{"compound": "Rh4MnHf5", "space_group": "P4/mmm", "system": "(101)-oriented surface, slab thickness = 9.4 Å", "method": "HSEsol", "remark": "doubtful: it includes the strain energy of another functional's geometry", "surface energy per unit area [J m-2]": 2.7}
{"compound": "Al5NiPtBa", "space_group": "Imm2", "system": "(100)-oriented surface, slab thickness = 8.2 Å", "method": "SevenNet-0 (machine-learned potential)", "surface energy per unit area [J m-2]": 0.8}
{"compound": "CaPdAlSi2", "space_group": "I-4m2", "system": "(100) surface, 6.1 Å film", "method": "N12", "surface energy per unit area [J m-2]": 1.4}
{"compound": "Al4Ir3", "space_group": "R-3m", "system": "(0001)-oriented surface, slab thickness = 20.2 Å", "method": "PET-MAD-S 1.6 (machine-learned potential)", "surface energy per unit area [J m-2]": 1.7}
{"compound": "La2YRhPd2Sn3", "space_group": "Amm2", "system": "(010) surface, 19.6 Å film", "method": "MACE-MPA-0 (machine-learned potential)", "surface energy per unit area [J m-2]": 1.0}
{"compound": "KCN", "space_group": "Cc", "system": "(010)-oriented surface, slab thickness = 6.5 Å", "method": "PET-OMAD-S (machine-learned potential)", "remark": "doubtful", "surface energy per unit area [J m-2]": 0.2}
{"compound": "Sn2Ge3SeTe4", "space_group": "R3m", "system": "(11-20) surface, 6.5 Å film", "method": "r2SCAN+rVV10", "remark": "doubtful: it includes the strain energy of another functional's geometry", "surface energy per unit area [J m-2]": 0.5}
{"compound": "AlZn2AgLa4", "space_group": "R-3m", "system": "(10-10)-oriented surface, slab thickness = 6.1 Å", "method": "DFT-r2SCAN", "surface energy per unit area [J m-2]": 0.9}
{"compound": "HgNaPS4", "space_group": "I-4", "system": "(100)-oriented surface, slab thickness = 12.7 Å", "method": "DFT-HSE06", "remark": "doubtful: it includes the strain energy of another functional's geometry", "surface energy per unit area [J m-2]": 0.1}
{"compound": "alpha-TeVO4", "system": "(001)-oriented surface, slab thickness = 12.1 Å", "method": "optPBE-vdW", "remark": "doubtful: it includes the strain energy of another functional's geometry", "surface energy per unit area [J m-2]": 0.6}
{"compound": "MoV", "space_group": "Fd-3m", "system": "(110)-oriented surface, slab thickness = 10.8 Å", "method": "DFT-r2SCAN", "surface energy per unit area [J m-2]": 2.9}
{"compound": "MnRhTe", "space_group": "F-43m", "system": "(110) surface, 6.4 Å film", "method": "DFT-HSE06", "remark": "doubtful: it includes the strain energy of another functional's geometry", "surface energy per unit area [J m-2]": 0.9}